{"formula": "α-aluminium oxide", "sg": "R3̄c", "case": "Zn substitutional on Al neighboring a C substitutional on O, charge +2, C1 symmetry, local vibrational mode: the 2nd highest of 2, an asymmetric O-C-O stretch", "xc": "r2SCAN", "fraction of the mode's kinetic energy localized on the defect's C atom": 0.50, "fractional contribution to the kinetic energy of the mode from one oxygen atom located 1.43 Å from the defect carbon": 0.17, "fractional contribution to the kinetic energy of the mode from one oxygen atom located 1.44 Å from the defect carbon": 0.11, "vibration angle of the defect's C atom with respect to the c-axis [deg]": 89}
{"formula": "cubic Cu (copper)", "sg": "Fm3̄m", "case": "substrate-free layer, 1.14 nm thick, parallel to the (110) plane, 9 layers of atoms, upper face decorated with ordered chlorine adatoms at an areal density of 5.5 nm⁻²", "xc": "RPBE on rescaled r2SCAN geometries", "remark": "this method missed its lab check on elements' work functions", "mean work function φ (upper and lower surfaces) [eV]": 5.03}
{"formula": "Br-covered Ag(111) at a coverage of 10.4 Br atoms/nm², starting from the clean surface", "case": "removal of one surface atom as Ag(g), simulation cell with a 0.86 nm² cross-section parallel to the surface", "xc": "RPBE//r2SCAN+rVV10", "remark": "not checked against measurements; a rebuilt layer, which a real surface needn't reach; an upper bound", "ΔE_removal at the most favorable site found, with any ligands drawn from the surface [eV]": 3.08}
{"formula": "neutral Si–N bond hydrolysis in Si(CH₃)₂(NH₂)–NHSiH₃ (SiCN cluster model) in water", "case": "3 additional explicit water molecules, pure water, associative mechanism", "xc": "ωB97M-V/SMD//B3LYP-D4", "remark": "this method missed its lab check; no saddle was found, so a constrained structure stands in for it", "relative Gibbs energy of TS1 (Si-O formation, 25 °C, separated reactants taken as zero) [kJ/mol]": 83.5}